Computed values

[RPBE on rescaled r2SCAN geometries] titanium disilicide (TiSi2) (Cmcm), suspended (110)-oriented film, 1.14 nm in thickness,, 20-layer slab, Si-terminated on both sides, outermost Si–Si interlayer spacing 0.40 Å before relaxation: DOS at E_F = 0.492 states/(eV atom)
[RPBE on rescaled r2SCAN geometries] ditungsten nitride (W2N) (I4_1/amd), freestanding [100]-oriented nanowire, 0.57 nm in diameter,, 9 atoms/cell, cell formula W6N3 (remark: partly reconstructed from the ideal cut): DOS at E_F = 0.211 states/(eV atom)
[RPBE on rescaled r2SCAN geometries] Ni2Al3 intermetallic (P-3m1), freestanding [2-1-10]-oriented nanowire, 0.46 nm in diameter,, 5 atoms/cell, cell formula Al3Ni2: DOS at E_F = 0.415 states/(eV atom)
[LDA on PBEsol geometries] scandium trialuminide (Al3Sc) (Pm-3m), B atoms randomly occupying interstitial sites, 12.0 defects per 100 lattice sites: DOS at E_F = 0.37 states/(eV atom)
[PBEsol on rescaled r2SCAN geometries] niobium arsenide (NbAs) (I4_1md), suspended (001)-oriented film, 2.95 nm in thickness,, thickness: 20 atomic layers, termination: asymmetric (Nb on top), adsorbate: H (ordered, top side only), coverage: 8.3 atoms/nm² (remark: functionals differ widely on its moments): electronic density of states D(E_F) per atom of the conducting material = 0.281 states/(eV atom)
[RPBE on rescaled r2SCAN geometries] platinum dialuminide (PtAl2) (Fm-3m), freestanding [110]-oriented nanowire, 1.05 nm in diameter,, 21 atoms/cell, cell formula Al14Pt7 (remark: partly reconstructed from the ideal cut): DOS at E_F = 0.481 states/(eV atom)
[RPBE on rescaled r2SCAN geometries] ScAl intermetallic (Pm-3m), suspended (111)-oriented film, 1.07 nm in thickness,, atomic layers: 11, termination: Al on both faces: DOS at E_F = 0.614 states/(eV atom)
[DFT-PBEsol] a-Ti54Si36C10, formed by rapid cooling of the melt (remark: some light atoms bonded to each other; a learned potential made the glass): density of states at the Fermi energy N(E_F) = 0.68 states/(eV atom)
[DFT-PBEsol] a-Ti48C12N40, formed by rapid cooling of the melt (remark: some light atoms bonded to each other; a learned potential made the glass): density of states at the Fermi energy N(E_F) = 0.39 states/(eV atom)
[PBEsol on rescaled r2SCAN geometries] nickel monosilicide (NiSi) (Pnma), suspended (010)-oriented film, 3 nm in thickness,, thickness: 18 atomic layers, adsorbate: N (ordered, top side only), coverage: 3.5 atoms/nm²: electronic density of states D(E_F) per atom of the conducting material = 0.263 states/(eV atom)
[DFT-r2SCAN] zirconium disilicide (ZrSi2) (Cmcm), freestanding [001]-oriented nanowire, 0.84 nm in diameter,, 12 atoms/cell, cell formula Zr4Si8 (remark: magnetic here, unlike the bulk, perhaps spuriously; another spin state competes): DOS at E_F = 0.366 states/(eV atom)
[PBEsol + non-self-consistent spin-orbit coupling on rescaled r2SCAN geometries] OsSi (Pm-3m), free-standing 1.87 nm thick (110) film, 9 atomic layers: DOS at E_F = 0.365 states/(eV atom)
[DFT-PBEsol] dizirconium silicide (Zr2Si) (I4/mcm), randomly located zirconium vacancy defects (V_Zr), 6.2 per 100 lattice sites, i.e. 9% of the Zr sublattice, ferromagnetic initialization (remark: from only one cell; not fully relaxed; relaxed without spin): DOS at E_F = 0.80 states/(eV atom)
[RPBE on rescaled r2SCAN geometries] Pd2Al3 intermetallic (P-3m1), suspended (0001)-oriented film, 0.52 nm in thickness,, 5-atomic-layer slab, Al-terminated on both sides, unrelaxed spacing of 1.02 Å to the subsurface Pd layer: DOS at E_F = 0.285 states/(eV atom)
[LDA on PBEsol geometries] Rh (Fm-3m), randomly placed W atoms on Rh sites, 12.0 per 100 lattice sites: DOS at E_F = 1.1 states/(eV atom)
[DFT-PBEsol] a-Ti60C15N25, formed by rapid cooling of the melt (remark: some light atoms bonded to each other; not fully relaxed; a learned potential made the glass): density of states at the Fermi energy N(E_F) = 0.59 states/(eV atom)
[DFT-PBEsol] amorphous Ru36W24C40, melt-quenched (remark: some light atoms bonded to each other; not fully relaxed; a learned potential made the glass): density of states at the Fermi energy N(E_F) = 0.51 states/(eV atom)
[r2SCAN on PBEsol geometries] tungsten carbide (WC) (P-6m2), random distribution of F on the C sublattice, 2.9 defects per 100 lattice sites, i.e. 6% of the C sublattice: DOS at E_F = 0.24 states/(eV atom)
[LDA on PBEsol geometries] Mo3Si (Pm-3n), randomly placed interstitial O atoms, 6.2 per 100 lattice sites (remark: the interstitials may not be on their most stable site; not fully relaxed): DOS at E_F = 0.50 states/(eV atom)
[LDA on PBEsol geometries] IrAl intermetallic (Pm-3m), random distribution of Mg on the Al sublattice, 25.0 defects per 100 lattice sites, i.e. 50% of the Al sublattice: DOS at E_F = 0.25 states/(eV atom)
[DFT-PBEsol] amorphous Ru72W18N10, melt-quenched (remark: a learned potential made the glass): density of states at the Fermi energy N(E_F) = 0.85 states/(eV atom)
[r2SCAN on PBEsol geometries] copper dialuminide (CuAl2) (I4/mcm), random distribution of Co on the Cu sublattice, 2.9 defects per 100 lattice sites, i.e. 9% of the Cu sublattice: DOS at E_F = 0.35 states/(eV atom)
[DFT-PBEsol] NiAl (Pm-3m), randomly placed Hf atoms on Al sites, 2.8 per 100 lattice sites, or 6% of the Al sites: DOS at E_F = 0.38 states/(eV atom)
[DFT-PBEsol] a-Ti54Al36N10, formed by rapid cooling of the melt (remark: a learned potential made the glass): density of states at the Fermi energy N(E_F) = 0.83 states/(eV atom)
[RPBE on rescaled r2SCAN geometries] Cu2Al3 intermetallic (P-3m1), freestanding [2-1-10]-oriented nanowire, 1.06 nm in diameter,, 25 atoms/cell, cell formula Al15Cu10 (remark: run without spin, though it may be magnetic): DOS at E_F = 0.398 states/(eV atom)
[PBEsol on rescaled r2SCAN geometries] rhenium (Re) (P6_3/mmc), freestanding [10-10]-oriented nanowire, 0.48 nm in diameter,, 6 atoms per unit cell (remark: functionals differ widely on its moments): DOS at E_F = 1.18 states/(eV atom)
[r2SCAN on PBEsol geometries] ruthenium aluminide (RuAl) (Pm-3m), random distribution of Ru on the Al sublattice, 11.8 per 100 lattice sites, i.e. 24% of the Al sublattice, ferromagnetic initialization (remark: this functional tends to overestimate metals' moments): DOS at E_F = 0.52 states/(eV atom)
[DFT-PBEsol] a-Ti45C30N25, formed by rapid cooling of the melt (remark: some light atoms bonded to each other; a learned potential made the glass): density of states at the Fermi energy N(E_F) = 0.37 states/(eV atom)
[PBEsol + non-self-consistent spin-orbit coupling on rescaled r2SCAN geometries] OsAl (Pm-3m), free-standing 1.12 nm thick (111) film, 13 atomic layers, both faces Al-terminated: DOS at E_F = 0.860 states/(eV atom)
[DFT-PBEsol] amorphous Mo60N15O25, melt-quenched (remark: a learned potential made the glass): density of states at the Fermi energy N(E_F) = 0.49 states/(eV atom)
[LDA on PBEsol geometries] Ru2Al3 intermetallic (I4/mmm), random distribution of Ru on the Al sublattice, 6.0 per 100 lattice sites, i.e. 10% of the Al sublattice, ferromagnetic initialization: DOS at E_F = 0.47 states/(eV atom)
[DFT-PBEsol] titanium aluminide (TiAl) (P4/mmm), O atoms randomly occupying interstitial sites, 5.9 defects per 100 lattice sites: DOS at E_F = 0.79 states/(eV atom)